Calculated properties

crystal & case & theory & remark & highest harmonic LVM wavenumber of the defect in a rigid host [1/cm] & atoms-in-molecules (AIM) charge on that fluorine atom [e] \\
\hline
interstitial F in amorphous InGaZnO4 of low density (5.53 g/cm³) & charge -1, as a fluoride ion, with F bonded to Zn at 2.00 Å, In at 2.06 Å & r²SCAN & a learned potential made the glass & 412 & -0.76 \\